Calculated properties

interstitial H near the interface of amorphous Al2O3 on bixbyite In2O3(001) (0.6 Å into the amorphous Al2O3 from interface 2, bonded to 1 O at charge +1, bonded to 2 Al at charge -1) was studied in DFT-HSE06 (remark: one site in one model; a metastable level; its depth differs with its charge; this method missed its lab check), where its 0/-1 transition level above the VBM of bixbyite In₂O₃ equals 2.22 eV, its transition level below conduction band of bixbyite In2O3 (0/-1) equals 0.39 eV, its thermodynamic charge-state transition energy (0/-1) measured from the valence band top of amorphous Al₂O₃ equals 1.77 eV and its E_c − E(0/-1), amorphous Al₂O₃ equals 3.67 eV.